First-principles data

| crystal | case | functional | remark | Fermi-level-referenced Al 2p binding energy (calibrated with one measured line) [eV] |
|---|---|---|---|---|
| Ti₃AlC(001)/m-HfO₂(001)/Ti₃AlC(001) MIM structure | Al atom (bonded to 1 O at 1.86 Å and 7 Ti at 2.79 to 3.07 Å; bonded to the added O; in the electrode's outer plane) at interstitial O (1.9 Å into the monoclinic HfO2(001) from the electrode's outer plane) in a stack | LAK ΔSCF on r2SCAN geometries | atoms' shifts narrowly missed their lab check; one small model of the interface; the stack's own moments are left out | 72.88 |
| amorphous Al2O3 between TiN(001) electrodes with 5.2 more O per nm² | Al atom (bonded to 4 O at 1.73 to 1.98 Å; 2.1 Å from the defect's centre; 3.6 Å into the amorphous Al2O3 from the electrode's outer plane) at an O vacancy (2.1 Å into the amorphous Al2O3 from the electrode's outer plane) in a stack | PBEsol ΔSCF on r2SCAN geometries | atoms' shifts narrowly missed their lab check; one small model of the interface; the stack has a lower, rebuilt form; the oxide's binding energies are probably too high | 75.23 |
| sandwich of non-crystalline HfO₂ between TaN(001) slabs (oxygen content raised by 4.8 atoms per nm²) | added Al atom (bonded to 1 O at 1.78 Å and 4 N at 1.93 to 2.23 Å; in the electrode's outer plane) at Al on Ta's site (in the electrode's outer plane) in a stack | r2SCAN ΔSCF | atoms' shifts narrowly missed their lab check; one small model of the interface; the stack has a lower, rebuilt form; the oxide's binding energies are probably too high | 74.72 |